## amorphous InGaZnO4 of low density (4.75 g/cm³), Ga atom (bonded to 4 O; 3.72 Å from the defect) at interstitial H (charge -1; as a hydroxyl; nearest metals In at 2.7 Å, In at 2.8 Å, In at 2.8 Å, Ga at 2.8 Å and Ga at 2.9 Å)
r2SCAN meta-GGA results
remark: not checked against measurements; a learned potential made the glass; it may ionize in a larger cell; metals trap two of the electrons, and in HSE06 such forms are almost never as stable as charge +1; includes a lasting rearrangement of the glass; without the cell's charged background, about 0.2 eV higher per unit of positive charge; with the core hole its sign may differ
initial-state ΔBE(Ga 1s) vs. the Ga mean in the defect-free film: -0.29 eV
change in the atom's initial-state Ga 1s binding energy on introducing the defect: 0.19 eV